We ran HSE on a normal Si–Si bond carrying an added S atom close to the Si(001)/SiO2 interface (in the amorphous SiO2, 0.2 Å away from interface 2) (remark: one site in one model; one charge is only metastable; includes a wider rearrangement of the stack; this method missed its lab check) and found that its +2/0 trap level above the silicon valence band edge is -0.26 eV and its +1/0 trap level above the silicon valence band edge is -0.66 eV.